r²SCAN+SOC predicts that Ca$_{3}$IrIn$_{3}$Ge$_{2}$ [#189] (remark: doubtful: it includes the strain energy of another functional's geometry) has an enthalpy of formation of -0.63 eV atom⁻¹.

BEEF-vdW predicts that Hf$_{4}$CuZn [#124] (remark: doubtful: it includes the strain energy of another functional's geometry) has an enthalpy of formation of -0.07 eV atom⁻¹.

mBEEF predicts that Pd4SnPb [Pmn21] (remark: doubtful: it includes the strain energy of another functional's geometry) has an enthalpy of formation of -0.44 eV atom⁻¹.

DFT (r2SCAN) gives Sc$_{5}$IrPt$_{4}$ [#123] an enthalpy of formation of -1.29 eV atom⁻¹.

DFT (r2SCAN) predicts that In$_{4}$Fe$_{3}$RuGa$_{4}$ [#44] (remark: doubtful: it includes the strain energy of another functional's geometry) has an enthalpy of formation of 0.19 eV atom⁻¹.

DFT (PBEsol) gives Hf$_{5}$Ga [#65] an enthalpy of formation of -0.16 eV atom⁻¹.

DFT (r2SCAN) predicts that Na$_{2}$AgBi$_{3}$ZrS$_{8}$ [#12] has an enthalpy of formation of -0.91 eV atom⁻¹.

DFT-LDA gives Pd6SiSb2 [P-62m] (remark: doubtful: it includes the strain energy of another functional's geometry) an enthalpy of formation of -0.50 eV atom⁻¹.